First-principles data

With Meep, on r²SCAN, we obtain for RhNiSc₄ (space group I422) a wire-grid extinction ratio at 365 nm of 27.6 dB and a wire-grid transmittance at 365 nm of 65 %.

With Meep, on r²SCAN+U with the gap of HSE06, we obtain for HfGeVO₆ (space group P2/c) (gap: HSE06, wavelength: 365, period: 100, width: 30, height: 150) a wire-grid extinction ratio at 365 nm of 1.3 dB and a wire-grid transmittance at 365 nm of 93 %.

Calculations on RuLaSi₃ (space group I4mm) (gap: HSE06, wavelength: 365, period: 100, width: 30, height: 150) with Meep, on PBEsol yield a wire-grid extinction ratio at 365 nm of 29.6 dB and a wire-grid transmittance at 365 nm of 65 %.

With Meep, on r²SCAN, we obtain for Pd₄Th (space group Imma) a wire-grid extinction ratio at 365 nm of 35.0 dB and a wire-grid transmittance at 365 nm of 64 %.

With Meep, on r²SCAN+rVV10 with the gap of HSE06, we obtain for GaAlSb2 (space group P-4m2) a wire-grid extinction ratio at 365 nm of 32.1 dB and a wire-grid transmittance at 365 nm of 59 %.

Calculations on Y4AgHg3 (space group I4/mmm) (gap: HSE06, wavelength: 365, period: 100, width: 30, height: 150) with Meep, on PBEsol yield a wire-grid extinction ratio at 365 nm of 26.5 dB and a wire-grid transmittance at 365 nm of 66 %.

Calculations on Ti₃FeRbO₈ (space group Cm) with Meep, on r²SCAN+U with the gap of HSE06 yield a wire-grid extinction ratio at 365 nm of 0.3 dB and a wire-grid transmittance at 365 nm of 96 %.

Calculations on MnTa3S6 (space group P6322) with Meep, on r²SCAN+rVV10 yield a wire-grid extinction ratio at 365 nm of 19.4 dB and a wire-grid transmittance at 365 nm of 71 %.

Calculations on emplectite (CuBiS₂) (gap: own, wavelength: 365, period: 100, width: 30, height: 150) with Meep, on r²SCAN yield a wire-grid extinction ratio at 365 nm of 26.0 dB and a wire-grid transmittance at 365 nm of 66 %.

With Meep, on r²SCAN, we obtain for InCo₂Zr₂ (space group P4/mbm) (gap: HSE06, wavelength: 365, period: 100, width: 30, height: 150) a wire-grid extinction ratio at 365 nm of 34.2 dB and a wire-grid transmittance at 365 nm of 67 %.

With Meep, on r²SCAN, we obtain for In₃Hg₄ (space group P1̄) a wire-grid extinction ratio at 365 nm of 23.2 dB and a wire-grid transmittance at 365 nm of 77 %.

With Meep, on r²SCAN, we obtain for Cu₃SiS₄ (space group I4̄2m) a wire-grid extinction ratio at 365 nm of 4.9 dB and a wire-grid transmittance at 365 nm of 88 %.

With Meep, on r²SCAN, we obtain for HfY₃N₄ (space group C2/m) a wire-grid extinction ratio at 365 nm of 11.5 dB and a wire-grid transmittance at 365 nm of 76 %.

Calculations on TaFeMn₂O₆ (space group R3) with Meep, on r²SCAN+U with the gap of HSE06 yield a wire-grid extinction ratio at 365 nm of 3.7 dB and a wire-grid transmittance at 365 nm of 85 %.

With Meep, on r²SCAN+rVV10, we obtain for Heusler Co2TiSn (space group Fm-3m) a wire-grid extinction ratio at 365 nm of 38.3 dB and a wire-grid transmittance at 365 nm of 65 %.

Calculations on Zn₂Ag₄Zr₃ (space group Cccm) with Meep, on r²SCAN yield a wire-grid extinction ratio at 365 nm of 21.7 dB and a wire-grid transmittance at 365 nm of 66 %.